Calculated properties

Sb-doped cubic SrTiO₃ (Pm-3m) with 3.7% of the Ti sites substituted (6.2×10²⁰ cm⁻³), periodic dopants in the neutral charge state, lattice vectors of the r2SCAN-relaxed undoped host, spin-orbit effects omitted by r2SCAN meta-GGA (remark: not checked against measurements; forms that distort the whole host were lower) => penetration of the Fermi level into the rigid conduction band of the undoped host filled with as many electrons 0.112 eV, DOS(EF) of the pristine host under equivalent rigid-band electron doping 9.3e+21 per eV per cm³
P6₃mc phase of ZnO with 1.39% of its zinc atoms replaced by yttrium (5.9×10²⁰ cm⁻³), periodic dopants in the neutral charge state, lattice vectors of the r2SCAN-relaxed undoped host, spin-orbit effects omitted by TASK on r2SCAN geometries (remark: not checked against measurements) => Fermi level position above the CBM 0.781 eV
GaP (F-43m) with 6.25% of the Ga atoms replaced by Sn (1.5×10²¹ cm⁻³), periodic dopants in the neutral charge state, lattice vectors of the r2SCAN-relaxed undoped host, spin-orbit effects omitted by TASK on r2SCAN geometries (remark: not checked against measurements; the sampled k-points may miss some valleys) => Fermi level position above the CBM 0.286 eV
silicon-doped AlAs (F-43m) with a dopant concentration of 3.4×10²⁰ atoms/cm³ (1.56% of the aluminum replaced), periodic dopants in the neutral charge state, lattice vectors of the r2SCAN-relaxed undoped host, spin-orbit effects omitted by HSE06 on r2SCAN geometries (remark: not checked against measurements) => Fermi level position above the CBM 0.210 eV